First-principles data

[DFT (r2SCAN)] SnZnNi₂ (space group Fm3̄m): net magnetization = 0.00 μB per atom
[r²SCAN+rVV10] Cd₄MgTe₅(132) surface (space group I4̄): surface energy σ = 0.39 J/m²
[hybrid DFT (HSE06)] monoclinic InVO4 (space group C2/m): calculated band gap Eg = 4.53 eV
[DFT (r2SCAN)] Mn2Ti3O8 (space group P4332): G = 41 GPa, tensile modulus = 111 GPa
[hybrid DFT (HSE06)] LaBi3O4Br4 (space group C2/m): calculated band gap Eg = 3.89 eV
[DFT (r2SCAN)] Hf₂BN (space group Cmcm), dilute C impurity: E_sol(C_N) = -2.62 eV, N-site substitutional solution enthalpy of C at solute saturation = -0.44 eV, relaxation volume of C on the N site = 2.5 Å^3
[RPBE] Al₄Ag₈Pr(100) surface (space group I4/mmm): Ead of O using RPBE = -0.77 eV, ΔE_ads(OH) at the RPBE level = -0.99 eV, O adsorption energy minus OH adsorption energy (RPBE) = 0.22 eV
[r²SCAN+rVV10] S₂O₅F₂(100) surface (space group P4̄2₁c): surface energy σ = 0.12 J/m²
[hybrid DFT (HSE06)] Ba2HgO2Cl2 (space group C2/m): calculated band gap Eg = 5.06 eV
[DFT (r2SCAN)] AgPt₂Ca₂ (space group Immm): mass per unit volume = 8.90 g cm⁻³, formation energy with respect to competing phases = -32 meV/atom, E_coh = 4.50 eV per atom, density of states at the Fermi energy = 0.31 per eV per atom
[r²SCANh] Ag₈Ge₄OSe₄S₇ (space group P1): calculated SOC-corrected band gap = 1.48 eV, mass per unit volume = 5.21 g cm⁻³, formation energy with respect to competing phases = 60 meV/atom
[DFT (r2SCAN)] CrVB₄ (space group P6/mmm): highest magnetic moment on any atom = 2.26 Bohr magnetons, μ_0M_s = 0.00 T, absolute value of the spin polarization at EF = 0.00 %, ferromagnetic stabilization energy relative to the lowest competing magnetic order = -17 meV per magnetic atom